orthorhombic CuAg₂Co in Pmm2, No. 25, Mn at the Cu position, with 12.5% manganese
functional: r2SCAN+rVV10
remark: doubtful: the cells may be in different spin or electronic states, so their differences needn't come from the stated change
density of states N(E) averaged over approximately EF ± 0.4 eV: 0.408 states/eV per atom
spin polarization ratio near the Fermi energy: -30.76 %
total spin magnetic moment of the cell: 19.53 Bohr magnetons